Simulation summary

- zinc-blende indium phosphide (F-43m), Os dopant on an In site (OsIn), total spin moment of 0 μB in the +1 charge state and 1 μB in the 0 charge state: hybrid DFT (HSE06) (remark: from an extrapolated curve; such barriers missed their lab check, and real ones can be far lower) ΔEb for electron capture, q = +1 (classical, from potential energy curves along the configuration coordinate) 0.04 eV
- diamond cubic silicon (Fd-3m), Sn–Se complex (SnSi–SeSi), lowest-energy configuration for each charge state: DD-r²SCAN minimum principal component of the elastic dipole tensor for q = 0 (positive = expansive) 5.8 eV, P2 (q = 0), elastic dipole tensor eigenvalue with P1 ≤ P2 ≤ P3 (positive for expansion) 10.9 eV, highest principal component of the elastic dipole tensor, P_max (charge state 0, positive for expansion of the host) 10.9 eV
- hydroxylated monoclinic HfO2 (-111) facet with 2.3 terminal OH and 2.3 μ-OH groups per nm², O atom (bonded to C) of intact adsorbed Co(CO)3(NO), adsorbed at an areal density of 0.76/nm²: r²SCAN+rVV10 (remark: a bond of the surface opens) bond length d(O-C) 1.14 Å, vertical distance above the highest heavy atom of the adsorbate-free surface 4.2 Å
- aqueous cleavage of the Si-H bond of SiH(NH2)2-H (a cluster model of hydrogen-rich nitride or polysilazane) by water, associative pathway in pure water, 3 extra explicit H2O: DLPNO-CCSD(T)/CBS//B3LYP-D4 plus ωB97M-V/SMD solvation (remark: this method missed its lab check) Gibbs free energy of association of the separated reactants into the reactant complex at 25 °C 17.3 kJ mol⁻¹, Gibbs energy of activation for TS1 measured from the separated reactants (Si-O formation and H transfer, 25 °C) 79.2 kJ mol⁻¹, free-energy difference at 25 °C (first intermediate, an adduct, minus separated reactants) 61.5 kJ mol⁻¹, G(INT2, adduct) − G(separated reactants) at 25 °C -11.5 kJ mol⁻¹, Gibbs free energy of TS3 (2 H transfers) relative to the separated reactants at 25 °C 25.7 kJ mol⁻¹, Gibbs free energy of the third intermediate (adduct) relative to the separated reactants at 25 °C -28.9 kJ mol⁻¹
- Ni(Me-amd) adsorbed on Si-terminated NiSi2(111) precovered with 15.6 Si per nm², 1.15 nm² cell, Me-amd: N,N'-dimethylacetamidinate: rev-vdW-DF2 (remark: the surface itself rearranges; the layer rearranges into a lower form than its reference) Bader net charge Q_ads -0.71 e, adsorption-induced work function shift Δφ -1.46 eV, highest adsorbate normal-mode frequency (harmonic approximation) 3066 cm^-1
- Fe_Ga + H near the interface of amorphous HfO2 on amorphous InGaZnO4, 2.9 Å from interface 1 on the amorphous InGaZnO4 side: DFT (r2SCAN) (remark: one site in one model; not checked against measurements) energy gain on capture of a free H atom (positive if bound) without change of the charge state +1 3.73 eV, energy gain on capture of a free H atom (positive if bound) without change of the charge state 0 2.67 eV, energy released on binding a free H atom, with the Fermi level at the valence-band maximum of amorphous InGaZnO4 4.29 eV, hydrogen binding energy (positive when bound, relative to the free atom) for a midgap Fermi level in amorphous InGaZnO4 3.73 eV, dissociation energy for release of a free H atom, EF = E_CBM of a-InGaZnO4 3.27 eV
- Ir(CH2CHCH2)(CO)3(ads) on O-precovered Ir(111) with an O areal density of 7.4 × 10^14 cm⁻², supercell area of 1.61 nm²: rev-vdW-DF2 (remark: this method missed its lab check on clean surfaces; a ligand is bound by another atom than usual; an adsorbed state may be short-lived) surface binding energy of the adsorbate, Eb (negative if bound) -2.58 eV
- adsorbate-free Ta(110), C atom (in CH3; bonded to 3 H, and to 3 Ta of the surface) of reacted AlMe3 (split into C2H5Al (on Ta), H (on Ta) and CH3 (on Ta)), adsorbed at an areal density of 0.81/nm²: r²SCAN on r²SCAN+rVV10 geometries (remark: other products may be lower) Q_Bader of C (ground state) -0.69 e, QTAIM charge of C in the presence of the core hole, including the hole's charge -1.35 e, change in adsorbate Bader electron population from the ground state to the core-hole state (overestimates electron transfer) 0.58
- hydroxylated anatase TiO2 (001) facet with 4.7 singly coordinated OH groups per nm², O atom (in C2H5O; bonded to C, and to Ti of the surface; accepting an H bond from O) of the adsorbed product of the step OH* + EtOH → OEt* + H2O, adsorbed at an areal density of 0.78/nm²: r²SCAN ΔSCF on r²SCAN+rVV10 geometries (remark: not checked against measurements; the real surface's full reconstruction is left out; the product may have lower forms) O 1s BE shift relative to O bonded to H and C in gaseous ethyl alcohol -1.97 eV, initial-state part of the O 1s shift (relative to O bonded to H and C in gaseous EtOH) 1.17 eV, final-state (screening) part of the O 1s shift (relative to O bonded to H and C in gaseous EtOH) -3.14 eV
- water-induced Hf–O bond scission in aqueous Hf(OH)3-OHf(OH)3 (a molecular model of HfO2), hydrolytic cleavage in neat water with 6 additional explicit waters: r²SCAN-D4/SMD//B3LYP-D4 (remark: this method missed its lab check; the metal has fewer neighbors than in many solids, so may react far more easily than its film; the metal may hold too few waters; ωB97M-V's barriers on metals are below measured ones; forms with a further bridge, which can be much lower, were left out) Gibbs free energy barrier at 25 °C (largest rise from the reactants or any preceding minimum) 45.8 kJ mol⁻¹, log10(k_Eyring/s⁻¹) per bond at 25 °C in pure water 4.8
- second transition state in the aqueous cleavage of the Si-C bond of SiF3-CH2CH2SiH3 (a cluster model of SiC or SiCO) by HF, 3 further explicit waters, etchant at 1 mol/L, associative path; at this point: Si-O forms, Si-C breaks and 2 H transfers: B3LYP-D4/C-PCM length of the Si–C bond to the leaving group 2.052 Å, absolute value of the imaginary frequency 1156 cm^-1, length of the forming Si–O bond 2.970 Å, forming bond–leaving group bond angle 60 degrees
- 1st intermediate of Si-N cleavage by aq. H2PO4⁻ (Si(CH3)2(NH2)-NHSiH3, cluster model for SiCN), 3 further explicit waters, etchant at 1 mol/L, associative path; at this point: adduct: B3LYP-D4/C-PCM length of the Si–N bond to the leaving group 1.761 Å, Si–O distance to the incoming group 1.797 Å, angle θ between the newly formed bond and the bond to the leaving group (LG) 88 degrees
- atomic C adsorbed on Ni-terminated δ-Ni2Si(100) (axes b < a < c) precovered with 13.4 Si per nm², 1.05 nm² cell: rev-vdW-DF2 (remark: this method missed its lab check on clean surfaces) formation energy with CH4(g) and H2(g) as reference states 1.91 eV, ΔE_ads relative to the clean surface (positive = weaker adsorption) -0.57 eV
- aqueous conversion of [WO4]²⁻ to [WO2(C2H2O3)(OH)2]²⁻ by uptake of one neutral C2H4O3 molecule, ligand, in any protonation state: glycolate: DLPNO-CCSD(T)/CBS//B3LYP-D4 plus ωB97M-V/SMD solvation with no outer waters (remark: not checked against measurements, and ωB97M-V/SMD's mean absolute error on binding constants is 9.3 log units) log10 equilibrium constant (25 °C) 3.7
- c-indium oxide, vacancy–Zr complex (VIn–ZrIn), charge -1, spin 1/2, on the In site with 6 O at a mean 2.18 Å and the In site with 6 O at a mean 2.19 Å, about C1 symmetry, nucleus: Zr with 6 O at 1.97 to 2.26 Å, part of the defect, 5.37 Å from the atom with the most spin: PBEsol on HSE06 geometries (remark: this charge is never the stable one; the isotropic part lacks core polarization) axial hyperfine parameter b of ⁹¹Zr (defined by A∥ = a + 2b) -0.03 MHz
- La/Na co-substituted Sr4Ti3O10 (Ruddlesden-Popper phase, 2 La and 2 Na replacing Sr in 2 f.u.), lowest arrangement found, stress-free, space group Pc, the ideal Ruddlesden-Popper cell's axes a ≤ b: DFT (LDA) (remark: not checked against measurements; the Ruddlesden-Popper cell can't hold tilts that may lower it; its symmetry isn't settled; includes local shifts around the defects) average a-axis polar displacement of titanium atoms 0.002 Å, mean Ti polar displacement ⟨ub⟩ 0.002 Å, polar displacement parallel to c averaged over titanium sites 0.036 Å
- Ge–Si bond cleavage in GeH3-SiH3 (a cluster model of SiGe) by NH2O⁻ in aqueous solution, 3 additional explicit water molecules, 1 M etchant, direct pathway without adduct formation: DLPNO-CCSD(T)/CBS//B3LYP-D4 plus ωB97M-V/SMD solvation (remark: this method missed its lab check) Gibbs free energy of association of the separated reactants into the reactant complex at 25 °C 30.9 kJ mol⁻¹, ΔG(separated reactants → intermediate) at 25 °C, with the bond cleaved and a new substituent on the central atom 104.9 kJ mol⁻¹, Gibbs free energy of the second transition state (H transfer) relative to the separated reactants at 25 °C 130.5 kJ mol⁻¹, relative Gibbs energy of the post-reaction complex (25 °C, separated reactants as zero) 32.2 kJ mol⁻¹
- bare NiSi(010), in the setting Pnma, whose b is the shortest axis, Cl atom (bonded to Si) of intact adsorbed SiMe2Cl2, coverage 0.89 per nm²: RPBE ΔSCF on r²SCAN+rVV10 geometries (remark: its lab check passed, but had no case like this; the thin slab distorts; the surface is metastable, as it has a lower form; at best metastable, as a reacted form is lower) BE(Cl 2p3/2) relative to the Fermi edge with single-line experimental calibration 200.38 eV
- reaction AlH(CH3)2* → AlH(CH3)* + CH3* on the Al/Sc termination of Al3Sc(111) precovered by CH3 at 8.6 per nm², supercell area of 1.16 nm²: harmonic transition-state theory on rev-vdW-DF2 (remark: this method missed its lab check on clean surfaces' barriers; the layer rearranges into a higher form than its reference, and a lower one may exist) log10 of the backward rate constant in site⁻¹ s⁻¹ at 300 °C and unit coverages 8.0
- molybdenum disilicide (I4/mmm), freestanding 1.13 nm (110) film, 5 atomic layers thick, top surface covered by an ordered chlorine overlayer at 5.6 atoms nm⁻²: PBEsol on rescaled r²SCAN geometries (remark: not checked against measurements) chlorine adsorption energy ΔE_ads per adatom (referenced to ½ Cl2, negative if favorable, without zero-point correction) -2.00 eV
- β-Si3N4(0001) termination carrying 6.0 NH2 + 6.0 NH per nm², C atom (in a molecule with no bond to the surface; bonded to 3 H and C; one of 3 alike) of intact adsorbed tBuCOOH, adsorbed at an areal density of 0.67/nm²: r²SCAN+rVV10 bond length d(C-H) 1.09 Å, carbon–carbon bond length 1.53 Å, vertical distance above the highest heavy atom of the adsorbate-free surface 2.7 Å
- adsorbate-free Mo(110), band of the Si-H stretch of SiH bonded to three Mo (one mode per cell) at the reacting site after the step SiH4 → SiH3* + H*, 1.1 nm² surface cell: r²SCAN+rVV10 (remark: not checked against measurements; the product may have lower forms) integrated IR absorption intensity per cell, polarised along the surface normal 35 km/mol
- initially bare cubic TaN(100), then modified (added Cl: 10.4 per nm²), recoil ejection of Cl from the surface, kick along the outward normal to the Cl atom, which has 1 Cl-Ta bond to the surface and is outermost, 0.77 nm² cell at 0 K: PBEsol on r²SCAN geometries (remark: not checked against measurements) ΔE for removal of neutral Cl to infinity (all atoms frozen) 4.92 eV
- 4H-silicon carbide (P63mc), Cl–B complex (ClC–BSi), 4H polytype, charge -1, spin 1/2, on the hexagonal site of C and the quasi-cubic site of Si, about C1 symmetry, nucleus: Si with 4 C at 1.88 to 1.90 Å, 2.67 Å from the atom with the most spin: hybrid DFT (HSE06) local spin population from Voronoi analysis 0.061 electrons, s-projected spin magnetization within the atom's PAW sphere 0.001 electrons, l = 1 component of the spin population in the atom's PAW sphere 0.002 electrons, d-projected spin magnetization within the atom's PAW sphere 0.015 electrons